KNaS (Pnma, #62), Se_S, on 1 of 8 sublattice sites / DFT (r2SCAN) / substitutional energy: 0.0 eV
Ti5GeSb2 (C2/c), In substituting for Ge, 1 in 4 / MACE-MPA-0 (machine-learned potential) / substitutional energy: 1.7 eV
W2Se3Te (P1), S substituting for Se (site 5 of 6), 1 in 12 / rVV10 / substitutional energy: -0.6 eV
Sr₂CrNbO₆ (C2/m, #12), S_O (5-fold site), on 1 of 18 sublattice sites / hybrid DFT (HSE06) (remark: not the ground state; doubtful: it includes the strain energy of another functional's geometry) / substitutional energy: 4.2 eV
LiO (P4₂/mnm, #136), K_Li, on 1 of 16 sublattice sites / MACE-MPA-0 (machine-learned potential) / substitutional energy: 1.8 eV
In₃GaAs₃Sb (Pmm2, #25), Ge_As (next to 2 Ga and 2 In), on 1 of 12 sublattice sites / DFT (r2SCAN) (remark: doubtful) / substitutional energy: 1.2 eV
NbNi5 (F-43m), Mo substituting for Nb, 1 in 4 / r²SCAN+rVV10 / substitutional energy: 1.3 eV
beta-GaSe (P63/mmc), Fe substituting for Se, 1 in 16 / optPBE-vdW (remark: doubtful: it includes the strain energy of another functional's geometry) / substitutional energy: 3.9 eV
NbTe4 (C2/c), Ca substituting for Nb, 1 in 6 / vdW-DF3-opt1 (remark: doubtful) / substitutional energy: -0.7 eV
CuPtF₆ (R-3, #148), vanadium replacing Pt, on 1 of 4 sublattice sites / DFT-PBEsol / substitutional energy: -8.1 eV
HfTi2B4 (Immm), V substituting for Ti, 1 in 10 / MS0 (remark: doubtful: it includes the strain energy of another functional's geometry) / substitutional energy: 0.2 eV
hexagonal MgB₂, Cr_Mg, on 1 of 8 sublattice sites / SCAN (remark: doubtful: it includes the strain energy of another functional's geometry) / substitutional energy: 0.2 eV
Ca₂RuZn₃ (R-3m, #166), Sr_Ca, on 1 of 8 sublattice sites / r²SCAN+rVV10+SOC / substitutional energy: 0.5 eV
In₃Ga₄AlN₈ (R3m, #160), Hg_In (site 2 of 3), on 1 of 9 sublattice sites / DFT (r2SCAN) / substitutional energy: 3.4 eV
GaBPSb (Cm), Ge substituting for P (next to 1 B), 1 in 6 / DFT (LDA) (remark: doubtful: it includes the strain energy of another functional's geometry) / substitutional energy: 1.1 eV
MgSiPAs (I2₁2₁2₁, #24), Te_As, on 1 of 10 sublattice sites / optB88-vdW (remark: doubtful: it includes the strain energy of another functional's geometry) / substitutional energy: 1.2 eV
Ba₂Ag₅BiS₆ (C2/m, #12), Se_S (next to 1 Ag, 3 Ba and 2 Bi), on 1 of 18 sublattice sites / GAM (remark: doubtful: it includes the strain energy of another functional's geometry) / substitutional energy: 0.2 eV
Cu3AsS4 (P-43m), P substituting for Cu, 1 in 12 / hybrid DFT (HSE06) (remark: doubtful: it includes the strain energy of another functional's geometry) / substitutional energy: 1.4 eV
TiTa₂VC₃ (R3m, #160), Si_C (next to 3 Ta and 3 V), on 1 of 12 sublattice sites / r²SCAN+rVV10 / substitutional energy: 2.1 eV
zinc-blende BP (F-43m), Sb substituting for B, 1 in 27 / DFT-PBEsol / substitutional energy: 6.1 eV
anti-bixbyite Mg₃N₂, Cr_Mg, on 1 of 24 sublattice sites / DFT (r2SCAN) / substitutional energy: 1.7 eV
β-NiMn, Ge_Mn, on 1 of 16 sublattice sites / DFT-PBEsol / substitutional energy: -0.9 eV
CrRh₂Sb (I4/mmm, #139), Cu_Cr, on 1 of 8 sublattice sites / DFT-PBEsol / substitutional energy: -0.3 eV
Sr₂AgGa₄Ge₃ (C222, #21), Si_Ga (site 2 of 3), on 1 of 12 sublattice sites / DFT (LDA) (remark: doubtful: it includes the strain energy of another functional's geometry) / substitutional energy: 0.6 eV
Na₃InSb₂ (P2₁/c, #14), Sn_Sb (site 3 of 4), on 1 of 16 sublattice sites / DFT (LDA) (remark: doubtful: it includes the strain energy of another functional's geometry) / substitutional energy: 0.9 eV
Nb₃Ir (Pm-3n, #223), Ta_Nb, on 1 of 24 sublattice sites / BEEF-vdW (remark: doubtful: it includes the strain energy of another functional's geometry) / substitutional energy: -0.1 eV
La₂ZnO₄ (P-1, #2), Se_O (site 4 of 4), on 1 of 16 sublattice sites / DFT (r2SCAN) / substitutional energy: 2.0 eV
HfRh₂Ga (P4/mmm, #123), Pd_Rh, on 1 of 16 sublattice sites / MACE-MPA-0 (machine-learned potential) / substitutional energy: 0.6 eV
Fr₃HCl₂ (P-3m1, #164), Ba_Fr (next to 3 Cl and 3 H), on 1 of 12 sublattice sites / hybrid DFT (HSE06) (remark: doubtful: it includes the strain energy of another functional's geometry) / substitutional energy: 0.0 eV
MnGa2Se4 (I-4), Al substituting for Mn, 1 in 5 / DFT-PBEsol / substitutional energy: -0.7 eV
Hf₃Ge₂ (P4/mbm, #127), Fe_Ge, on 1 of 12 sublattice sites / SOGGA11 (remark: doubtful: it includes the strain energy of another functional's geometry) / substitutional energy: 1.8 eV
Ta₂Si (I4/mcm, #140), Mo_Si, on 1 of 8 sublattice sites / DFT-PBEsol / substitutional energy: 3.1 eV